Crystal, Space group, System, Functional, Result
hexagonal CaAl2P2, P63/mmc, -, "a learned potential, harmonic, on a structure that the potential relaxed and DFT didn't", "lowest zone-center optical phonon frequency (MLIP, imaginary shown as negative) 69 1/cm; ω_max(Γ) (MLIP, no LO-TO splitting) 464 1/cm; lowest vibrational wavenumber among modes that double the unit cell (machine-learned force field, negative when imaginary) 42 1/cm; frequency of the most unstable phonon mode with a machine-learned interatomic potential (negative, or 0 if all modes are stable) 0 1/cm; phonon ω_max (MLIP) 464 1/cm; ⟨ωph⟩ (ML potential) 260 1/cm"
orthorhombic MoRuGe, Pnma, element: Ge, "a learned potential, harmonic, on a structure that the potential relaxed and DFT didn't", "lowest zone-center optical phonon frequency (MLIP, imaginary shown as negative) 96 1/cm; ω_max(Γ) (MLIP, no LO-TO splitting) 309 1/cm; lowest vibrational wavenumber among modes that double the unit cell (machine-learned force field, negative when imaginary) 61 1/cm; frequency of the most unstable phonon mode with a machine-learned interatomic potential (negative, or 0 if all modes are stable) 0 1/cm; phonon ω_max (MLIP) 314 1/cm; ⟨ωph⟩ (ML potential) 187 1/cm"
trigonal NaCu3Se2, P-3m1, element: Cu, "PET-OMAD, harmonic (on a structure that the potential relaxed and DFT didn't)", "lowest zone-center optical phonon frequency (MLIP, imaginary shown as negative) 42 1/cm; ω_max(Γ) (MLIP, no LO-TO splitting) 345 1/cm; lowest vibrational wavenumber among modes that double the unit cell (machine-learned force field, negative when imaginary) 29 1/cm; frequency of the most unstable phonon mode with a machine-learned interatomic potential (negative, or 0 if all modes are stable) 0 1/cm; phonon ω_max (MLIP) 349 1/cm; ⟨ωph⟩ (ML potential) 133 1/cm"
tetragonal Cs2BaO2, I-42d, element: Ba, "PET-OMAD, harmonic, on a structure that the potential relaxed and DFT didn't", "lowest zone-center optical phonon frequency (MLIP, imaginary shown as negative) 22 1/cm; ω_max(Γ) (MLIP, no LO-TO splitting) 371 1/cm; lowest vibrational wavenumber among modes that double the unit cell (machine-learned force field, negative when imaginary) -18 1/cm; frequency of the most unstable phonon mode with a machine-learned interatomic potential (negative, or 0 if all modes are stable) -18 1/cm; phonon ω_max (MLIP) 377 1/cm"
orthorhombic PbSc2Se4, Cmcm, -, "a learned potential, harmonic, on a structure that the potential relaxed and DFT didn't", "lowest zone-center optical phonon frequency (MLIP, imaginary shown as negative) -34 1/cm; ω_max(Γ) (MLIP, no LO-TO splitting) 293 1/cm; lowest vibrational wavenumber among modes that double the unit cell (machine-learned force field, negative when imaginary) -30 1/cm; frequency of the most unstable phonon mode with a machine-learned interatomic potential (negative, or 0 if all modes are stable) -34 1/cm; phonon ω_max (MLIP) 310 1/cm"
monoclinic RbVTeO6, C2, -, "a learned potential, harmonic, on a structure that the potential relaxed and DFT didn't", "lowest zone-center optical phonon frequency (MLIP, imaginary shown as negative) 42 1/cm; ω_max(Γ) (MLIP, no LO-TO splitting) 981 1/cm; lowest vibrational wavenumber among modes that double the unit cell (machine-learned force field, negative when imaginary) 35 1/cm; frequency of the most unstable phonon mode with a machine-learned interatomic potential (negative, or 0 if all modes are stable) 0 1/cm; phonon ω_max (MLIP) 989 1/cm; ⟨ωph⟩ (ML potential) 383 1/cm"
tetragonal KSrNbO4, I4mm, -, "a learned potential, harmonic, on a structure that the potential relaxed and DFT didn't", "lowest zone-center optical phonon frequency (MLIP, imaginary shown as negative) -88 1/cm; ω_max(Γ) (MLIP, no LO-TO splitting) 698 1/cm; lowest vibrational wavenumber among modes that double the unit cell (machine-learned force field, negative when imaginary) -82 1/cm; frequency of the most unstable phonon mode with a machine-learned interatomic potential (negative, or 0 if all modes are stable) -88 1/cm; phonon ω_max (MLIP) 897 1/cm"
RbBiF6, Pmn21, -, "a learned potential, harmonic, on a structure that the potential relaxed and DFT didn't", "lowest zone-center optical phonon frequency (MLIP, imaginary shown as negative) -8 1/cm; ω_max(Γ) (MLIP, no LO-TO splitting) 612 1/cm; lowest vibrational wavenumber among modes that double the unit cell (machine-learned force field, negative when imaginary) -28 1/cm; frequency of the most unstable phonon mode with a machine-learned interatomic potential (negative, or 0 if all modes are stable) -28 1/cm; phonon ω_max (MLIP) 633 1/cm"
rhombohedral MgNiOsH7, R3, element: H, "PET-OMat, harmonic, on a structure that the potential relaxed and DFT didn't", "lowest zone-center optical phonon frequency (MLIP, imaginary shown as negative) 19 1/cm; ω_max(Γ) (MLIP, no LO-TO splitting) 2077 1/cm; lowest vibrational wavenumber among modes that double the unit cell (machine-learned force field, negative when imaginary) -78 1/cm; frequency of the most unstable phonon mode with a machine-learned interatomic potential (negative, or 0 if all modes are stable) -78 1/cm; phonon ω_max (MLIP) 2077 1/cm"
Bi4Re2O13, Pc, -, "a learned potential, harmonic, on a structure that the potential relaxed and DFT didn't", "lowest zone-center optical phonon frequency (MLIP, imaginary shown as negative) 23 1/cm; ω_max(Γ) (MLIP, no LO-TO splitting) 987 1/cm; lowest vibrational wavenumber among modes that double the unit cell (machine-learned force field, negative when imaginary) 15 1/cm; frequency of the most unstable phonon mode with a machine-learned interatomic potential (negative, or 0 if all modes are stable) 0 1/cm; phonon ω_max (MLIP) 988 1/cm; ⟨ωph⟩ (ML potential) 333 1/cm"
cubic LiAuBi, F-43m, -, "PET-MAD, harmonic (on a structure that the potential relaxed and DFT didn't)", "lowest zone-center optical phonon frequency (MLIP, imaginary shown as negative) 109 1/cm; ω_max(Γ) (MLIP, no LO-TO splitting) 243 1/cm; lowest vibrational wavenumber among modes that double the unit cell (machine-learned force field, negative when imaginary) 34 1/cm; frequency of the most unstable phonon mode with a machine-learned interatomic potential (negative, or 0 if all modes are stable) 0 1/cm; phonon ω_max (MLIP) 276 1/cm; ⟨ωph⟩ (ML potential) 139 1/cm"
γ-PdCl2, P21/c, -, "a learned potential, harmonic, on a structure that the potential relaxed and DFT didn't", "lowest zone-center optical phonon frequency (MLIP, imaginary shown as negative) 48 1/cm; ω_max(Γ) (MLIP, no LO-TO splitting) 357 1/cm; lowest vibrational wavenumber among modes that double the unit cell (machine-learned force field, negative when imaginary) 35 1/cm; frequency of the most unstable phonon mode with a machine-learned interatomic potential (negative, or 0 if all modes are stable) 0 1/cm; phonon ω_max (MLIP) 378 1/cm; ⟨ωph⟩ (ML potential) 205 1/cm"
BaSnSbH, R3m, element: Ba, "a learned potential, harmonic, on a structure that the potential relaxed and DFT didn't", "lowest zone-center optical phonon frequency (MLIP, imaginary shown as negative) 75 1/cm; ω_max(Γ) (MLIP, no LO-TO splitting) 831 1/cm; lowest vibrational wavenumber among modes that double the unit cell (machine-learned force field, negative when imaginary) 45 1/cm; frequency of the most unstable phonon mode with a machine-learned interatomic potential (negative, or 0 if all modes are stable) 0 1/cm; phonon ω_max (MLIP) 897 1/cm; ⟨ωph⟩ (ML potential) 250 1/cm"
monoclinic ZrTa4H5, P2/m, element: H, "a learned potential, harmonic, on a structure that the potential relaxed and DFT didn't", "lowest zone-center optical phonon frequency (MLIP, imaginary shown as negative) 101 1/cm; ω_max(Γ) (MLIP, no LO-TO splitting) 1543 1/cm; lowest vibrational wavenumber among modes that double the unit cell (machine-learned force field, negative when imaginary) 53 1/cm; frequency of the most unstable phonon mode with a machine-learned interatomic potential (negative, or 0 if all modes are stable) 0 1/cm; phonon ω_max (MLIP) 1547 1/cm; ⟨ωph⟩ (ML potential) 752 1/cm"
monoclinic TlAg5CdSe4, Cm, element: Tl, "PET-MAD, harmonic, on a structure that the potential relaxed and DFT didn't", "lowest zone-center optical phonon frequency (MLIP, imaginary shown as negative) 25 1/cm; ω_max(Γ) (MLIP, no LO-TO splitting) 205 1/cm; lowest vibrational wavenumber among modes that double the unit cell (machine-learned force field, negative when imaginary) 15 1/cm; frequency of the most unstable phonon mode with a machine-learned interatomic potential (negative, or 0 if all modes are stable) 0 1/cm; phonon ω_max (MLIP) 206 1/cm; ⟨ωph⟩ (ML potential) 89 1/cm"
tetragonal ZrSnTe, P4/nmm, element: Te, "a learned potential, harmonic, on a structure that the potential relaxed and DFT didn't", "lowest zone-center optical phonon frequency (MLIP, imaginary shown as negative) 83 1/cm; ω_max(Γ) (MLIP, no LO-TO splitting) 222 1/cm; lowest vibrational wavenumber among modes that double the unit cell (machine-learned force field, negative when imaginary) 47 1/cm; frequency of the most unstable phonon mode with a machine-learned interatomic potential (negative, or 0 if all modes are stable) 0 1/cm; phonon ω_max (MLIP) 222 1/cm; ⟨ωph⟩ (ML potential) 140 1/cm"
HfAlGe, Cmcm, element: Ge, "PET-OMAD, harmonic (on a structure that the potential relaxed and DFT didn't)", "lowest zone-center optical phonon frequency (MLIP, imaginary shown as negative) 85 1/cm; ω_max(Γ) (MLIP, no LO-TO splitting) 333 1/cm; lowest vibrational wavenumber among modes that double the unit cell (machine-learned force field, negative when imaginary) 58 1/cm; frequency of the most unstable phonon mode with a machine-learned interatomic potential (negative, or 0 if all modes are stable) 0 1/cm; phonon ω_max (MLIP) 357 1/cm; ⟨ωph⟩ (ML potential) 176 1/cm"
LiHgBS3, Cc, -, "PET-MAD, harmonic (on a structure that the potential relaxed and DFT didn't)", "lowest zone-center optical phonon frequency (MLIP, imaginary shown as negative) 29 1/cm; ω_max(Γ) (MLIP, no LO-TO splitting) 851 1/cm; lowest vibrational wavenumber among modes that double the unit cell (machine-learned force field, negative when imaginary) 21 1/cm; frequency of the most unstable phonon mode with a machine-learned interatomic potential (negative, or 0 if all modes are stable) 0 1/cm; phonon ω_max (MLIP) 903 1/cm; ⟨ωph⟩ (ML potential) 296 1/cm"
PdPtAuH, I4mm, element: H, "a learned potential, harmonic, on a structure that the potential relaxed and DFT didn't", "lowest zone-center optical phonon frequency (MLIP, imaginary shown as negative) 86 1/cm; ω_max(Γ) (MLIP, no LO-TO splitting) 1162 1/cm; lowest vibrational wavenumber among modes that double the unit cell (machine-learned force field, negative when imaginary) 41 1/cm; frequency of the most unstable phonon mode with a machine-learned interatomic potential (negative, or 0 if all modes are stable) 0 1/cm; phonon ω_max (MLIP) 1184 1/cm; ⟨ωph⟩ (ML potential) 251 1/cm"
tetragonal Ti3Ta2Mo2Zn, P4/mmm, -, "PET-MAD, harmonic, on a structure that the potential relaxed and DFT didn't", "lowest zone-center optical phonon frequency (MLIP, imaginary shown as negative) 66 1/cm; ω_max(Γ) (MLIP, no LO-TO splitting) 257 1/cm; lowest vibrational wavenumber among modes that double the unit cell (machine-learned force field, negative when imaginary) 30 1/cm; frequency of the most unstable phonon mode with a machine-learned interatomic potential (negative, or 0 if all modes are stable) 0 1/cm; phonon ω_max (MLIP) 263 1/cm; ⟨ωph⟩ (ML potential) 168 1/cm"
trigonal Cu2SeS, P3m1, -, "PET-MAD, harmonic (on a structure that the potential relaxed and DFT didn't)", "lowest zone-center optical phonon frequency (MLIP, imaginary shown as negative) 72 1/cm; ω_max(Γ) (MLIP, no LO-TO splitting) 313 1/cm; lowest vibrational wavenumber among modes that double the unit cell (machine-learned force field, negative when imaginary) 42 1/cm; frequency of the most unstable phonon mode with a machine-learned interatomic potential (negative, or 0 if all modes are stable) 0 1/cm; phonon ω_max (MLIP) 328 1/cm; ⟨ωph⟩ (ML potential) 181 1/cm"
CsSrAu4, P6/mmm, element: Au, "a learned potential, harmonic, on a structure that the potential relaxed and DFT didn't", "lowest zone-center optical phonon frequency (MLIP, imaginary shown as negative) 37 1/cm; ω_max(Γ) (MLIP, no LO-TO splitting) 127 1/cm; lowest vibrational wavenumber among modes that double the unit cell (machine-learned force field, negative when imaginary) -12 1/cm; phonon ω_max (MLIP) 138 1/cm"
tetragonal Rb2CdIn4As, P4mm, -, "PET-MAD, harmonic (on a structure that the potential relaxed and DFT didn't)", "lowest zone-center optical phonon frequency (MLIP, imaginary shown as negative) 15 1/cm; ω_max(Γ) (MLIP, no LO-TO splitting) 174 1/cm; lowest vibrational wavenumber among modes that double the unit cell (machine-learned force field, negative when imaginary) 10 1/cm; frequency of the most unstable phonon mode with a machine-learned interatomic potential (negative, or 0 if all modes are stable) 0 1/cm; phonon ω_max (MLIP) 174 1/cm; ⟨ωph⟩ (ML potential) 87 1/cm"
monoclinic Zn2AlSbN4, Pc, element: Sb, "a learned potential, harmonic, on a structure that the potential relaxed and DFT didn't", "lowest zone-center optical phonon frequency (MLIP, imaginary shown as negative) 114 1/cm; ω_max(Γ) (MLIP, no LO-TO splitting) 774 1/cm; lowest vibrational wavenumber among modes that double the unit cell (machine-learned force field, negative when imaginary) 91 1/cm; frequency of the most unstable phonon mode with a machine-learned interatomic potential (negative, or 0 if all modes are stable) 0 1/cm; phonon ω_max (MLIP) 841 1/cm; ⟨ωph⟩ (ML potential) 417 1/cm"